Calculated properties

PBEsol + Boltzmann transport with a constant mean free path predicts that BaAu2In2 (Pnma) (r2SCAN-optimized geometry with lattice parameters b < a < c) (remark: the same calculation in r2SCAN missed its lab check; so anisotropic that a polycrystal's value can lie far from the mean) has a Hall carrier concentration n_H at 295 K (from the magnitude of the mean R_H) of 2.06 ×10²² cm⁻³ and a Hall mobility at 295 K normalized to a 1 nm mean free path of 1.53 cm² V⁻¹ s⁻¹.
RPBE//rev-vdW-DF2 gives the reaction Cu(hfac)(vtms)* → Cu(hfac)* + vtms* on Al-terminated θ-CuAl2(001) (hfac: hexafluoroacetylacetonate, vtms: vinyltrimethylsilane, SiC5H12) (remark: it probably has a faster way to split; only an estimate, as no saddle converged) a transition-state energy relative to the adsorbed reactant of 0.96 eV and a transition-state energy referenced to the vapour-phase reactant of -0.28 eV.
PBEsol on r2SCAN geometries predicts that Si migration by the vacancy mechanism in Ti2AlN (P63/mmc) (on Al's site, paired with a vacancy of Al) (remark: the same calculation in r2SCAN missed its lab check; diffusion in real samples may be far faster) has an activation energy of diffusion with equilibrium vacancies, referenced to bulk Al of 3.83 eV.
transition-state theory on PBEsol predicts that a single Zn adatom on Si(111), with one CH3 on each top Si atom (remark: the same calculation in r2SCAN+rVV10 missed its lab check on barriers; the prefactor is assumed, and may be tenfold off; only a scale, as the barrier is under 3 kT) has a site-to-site jump frequency per path along the easiest direction at 25 °C of 5.5e+12 s⁻¹, a site-to-site jump frequency per path along the easiest direction at 100 °C of 7.1e+12 s⁻¹, a site-to-site jump frequency per path along the easiest direction at 250 °C of 1e+13 s⁻¹ and a site-to-site jump frequency per path along the easiest direction at 400 °C of 1.3e+13 s⁻¹.
r2SCAN meta-GGA predicts that the Mg-C pair (MgHf–CO) in monoclinic hafnium(IV) oxide (P21/c) (q = +2, 3-fold coordinated O site, host O–Hf bond lengths 2.04–2.14 Å) (remark: such values missed their lab check, which had only other elements) has an initial-state Hf 4f BE shift vs. pristine bulk (one atom, 2.9 Å from defect center) of 0.45 eV, an initial-state Hf 4f BE shift vs. pristine bulk (one atom, 3.0 Å from defect center) of 0.37 eV, an initial-state Hf 4f BE shift vs. pristine bulk (one atom, 3.3 Å from defect center) of 0.89 eV, an initial-state Hf 4f BE shift vs. pristine bulk (one atom, 3.4 Å from defect center) of 0.60 eV and an initial-state Hf 4f BE shift vs. pristine bulk (one atom, 4.1 Å from defect center) of 0.75 eV.
ωB97X-D3(BJ) predicts that the vapor-phase conversion of Si(OCH3)4 and Al(CH3)3 into Si(CH3)(OCH3)3 and Al(CH3O)(CH3)2 by exchange of ligands has a length of the reacting Si–O bond in the first reactant of 1.63 angstrom, a Si-O Mayer BO (reacting bond, reactant 1) of 1.21, a Si Hirshfeld charge (first reactant) of 0.55 e, a bond distance d(Al–C) (reactant 2, reacting bond) of 1.96 angstrom, a Mayer bond order (MBO) of the reactive Al–C bond in the second reactant of 1.05 and a Hirshfeld partial charge on the Al atom of the second reactant of 0.59 e.
DFT (PBEsol) gives substitutional Be (BeNi) in nickel a local moment of the impurity atom of 0.0 Bohr magnetons and a difference in total spin moment between the defective and perfect supercells, M(defect) − M(perfect) of -1.8 Bohr magnetons.
transition-state theory on HSE06-D3(BJ)//r2SCAN+rVV10 gives the etch step CH3Cl(g) → CH3 (on 1 O) + Cl (on 1 Al) (CH3Cl breaking its C-Cl bond) on bare α-Al2O3(0001) (1.37 nm² cell) (remark: not checked against measurements) a log10 of the pseudo-first-order rate constant in s⁻¹ per free site, from the gas at 1 Torr and 250 °C of -2.0, a log10 of the pseudo-first-order rate constant in s⁻¹ per free site, from the gas at 1 Torr and 600 °C of -0.5, a base-10 logarithm of the forward rate constant in s⁻¹ at 25 °C, with the adsorbed state as the initial state of -9.4, a base-10 logarithm of the forward rate constant in s⁻¹ at 250 °C, with the adsorbed state as the initial state of -0.3 and a base-10 logarithm of the forward rate constant in s⁻¹ at 600 °C, with the adsorbed state as the initial state of 4.6.